{"formula": "O10Ti5V", "sg": "Amm2", "case": "+3% (001) biaxial strain, out-of-plane dimension fixed", "xc": "PBEsol", "average nearest-neighbour interatomic distance [Å]": 1.955, "shortest V–X distance (X in the first shell) [Å]": 1.973, "maximum distance from V to its first-shell neighbors [Å]": 2.158}
{"formula": "Ge3Si", "sg": "Pmn21", "case": "+1.5% uniaxial strain along [001], other dimensions held", "xc": "PBEsol", "average nearest-neighbour interatomic distance [Å]": 2.419, "shortest Ge–X distance (X in the first shell) [Å]": 2.417, "maximum distance from Ge to its first-shell neighbors [Å]": 2.478}
{"formula": "silica", "sg": "C2/c", "case": "+1.6% (010) biaxial strain, out-of-plane dimension fixed", "xc": "PBE", "average nearest-neighbour interatomic distance [Å]": 1.633, "shortest O–X distance (X in the first shell) [Å]": 1.629, "maximum distance from O to its first-shell neighbors [Å]": 1.640}
{"formula": "BaFCl", "sg": "P4/nmm", "case": "on the lattice of SrFCl", "xc": "r²SCAN", "average nearest-neighbour interatomic distance [Å]": 2.701, "mean distance between the barium site and the 4 closest atoms [Å]": 2.543}
{"formula": "C6Nb2TaV3", "sg": "P-6", "case": "[11-20]–[1-100] shear strain: +3.6%", "xc": "PBEsol", "average nearest-neighbour interatomic distance [Å]": 2.036, "shortest Ta–X distance (X in the first shell) [Å]": 2.221, "maximum distance from Ta to its first-shell neighbors [Å]": 2.228}
{"formula": "IrPdRe6", "sg": "P-6m2", "case": "in the unit cell of Mn6IrPd", "xc": "PBE", "average nearest-neighbour interatomic distance [Å]": 2.505, "mean distance between the rhenium site and the 12 closest atoms [Å]": 2.553}
{"formula": "Pb2MgSn2Te5", "sg": "P4mm", "case": "on the lattice of Pb2CdSn2Te5", "xc": "r²SCAN", "average nearest-neighbour interatomic distance [Å]": 3.116, "mean distance between the magnesium site and the 6 closest atoms [Å]": 3.123}
{"formula": "delafossite cuprous aluminate", "sg": "R-3m", "case": "+2.4% (0001) biaxial strain, out-of-plane dimension fixed", "xc": "PBE", "average nearest-neighbour interatomic distance [Å]": 1.909, "shortest Al–X distance (X in the first shell) [Å]": 1.955, "maximum distance from Al to its first-shell neighbors [Å]": 1.955}
{"formula": "zirconium carbide", "sg": "F-43m", "case": "in the unit cell of TiC", "xc": "PBEsol", "average nearest-neighbour interatomic distance [Å]": 2.029, "mean distance between the zirconium site and the 4 closest atoms [Å]": 2.029}
{"formula": "HfN3NbZr", "sg": "Imm2", "case": "+1.6% (001) biaxial strain, out-of-plane dimension fixed", "xc": "PBE", "average nearest-neighbour interatomic distance [Å]": 2.263, "shortest Hf–X distance (X in the first shell) [Å]": 2.236, "maximum distance from Hf to its first-shell neighbors [Å]": 2.285}
{"formula": "Al2GaNP2", "sg": "P3m1", "case": "in the unit cell of GaAl2NAs2", "xc": "PBE", "average nearest-neighbour interatomic distance [Å]": 2.231, "mean distance between the phosphorus site and the 4 closest atoms [Å]": 2.385}
{"formula": "GaNa2", "sg": "I4/mcm", "case": "in the unit cell of Na2Au", "xc": "PBE", "average nearest-neighbour interatomic distance [Å]": 3.014, "mean distance between the gallium site and the 10 closest atoms [Å]": 3.048}
{"formula": "ordered Zr0.25Hf0.75O2", "sg": "Immm", "case": "in the unit cell of ZrTi3O8", "xc": "r²SCAN", "average nearest-neighbour interatomic distance [Å]": 1.991, "mean distance between the hafnium site and the 6 closest atoms [Å]": 1.997}
{"formula": "CeCuO4Zn", "sg": "I4mm", "case": "in the unit cell of CeCdCuO4", "xc": "r²SCAN", "average nearest-neighbour interatomic distance [Å]": 2.043, "mean distance between the zinc site and the 8 closest atoms [Å]": 2.589}
{"formula": "ZrPtSi", "sg": "Pnma", "case": "+5.4% shear strain between [001] and [010]", "xc": "PBE", "average nearest-neighbour interatomic distance [Å]": 2.547, "shortest Zr–X distance (X in the first shell) [Å]": 2.745, "maximum distance from Zr to its first-shell neighbors [Å]": 3.502}
{"formula": "ordered PbSi1.5Ge0.5C2", "sg": "P3m1", "case": "+1.5% (0001) biaxial strain, out-of-plane dimension fixed", "xc": "rev-vdW-DF2", "average nearest-neighbour interatomic distance [Å]": 2.082, "shortest Si–X distance (X in the first shell) [Å]": 1.854, "maximum distance from Si to its first-shell neighbors [Å]": 1.967}